Simulation summary

- a-InGaZnO$_4$ cooled at a rate of 270 × 10¹² K/s, O atom (bonded to 2 In and 1 Ga at 1.83 to 2.16 Å), defect-free, melt-quenched sample 2: HSE06 on r2SCAN geometries (remark: such values missed their lab check; a learned potential made the glass) quadrupole coupling C_Q of ¹⁷O 4.21 MHz